First-principles data

Within r2SCAN+rVV10, non-crystalline C0.79H0.21 (2.171 g/cc) (remark: a learned potential made the glass; this method failed its lab check; its conductivities tend to be low) is found to have a Allen-Feldman thermal conductivity (100 K) of 0.388 W/(m K), a Allen-Feldman thermal conductivity (150 K) of 0.686 W/(m K), a Allen-Feldman thermal conductivity (200 K) of 0.974 W/(m K), a Allen-Feldman thermal conductivity (250 K) of 1.23 W/(m K), a Allen-Feldman thermal conductivity (400 K) of 1.77 W/(m K) and a Allen-Feldman thermal conductivity (500 K) of 1.99 W/(m K).
Within r2SCAN+rVV10, non-crystalline HfO2-TiO2 (49 mol% TiO2, balance HfO2) (remark: a learned potential made the glass; this method failed its lab check; its conductivities tend to be low) is found to have a Allen-Feldman thermal conductivity (100 K) of 0.405 W/(m K), a Allen-Feldman thermal conductivity (150 K) of 0.586 W/(m K), a Allen-Feldman thermal conductivity (200 K) of 0.728 W/(m K), a Allen-Feldman thermal conductivity (250 K) of 0.833 W/(m K), a Allen-Feldman thermal conductivity (400 K) of 1.01 W/(m K) and a Allen-Feldman thermal conductivity (500 K) of 1.06 W/(m K).
Within r2SCAN+rVV10, non-crystalline HfO2-Al2O3-Ta2O5-ZrO2 (molar ratio 80.7:9.1:4.5:5.7) (remark: a learned potential made the glass; this method failed its lab check; its conductivities tend to be low) is found to have a Allen-Feldman thermal conductivity (600 K) of 1.01 W/(m K).
amorphous Sn80In12Si8 oxide was studied in r2SCAN+rVV10 (remark: a learned potential made the glass; this method failed its lab check; its conductivities tend to be low), where its Allen-Feldman thermal conductivity (600 K) equals 0.873 W/(m K).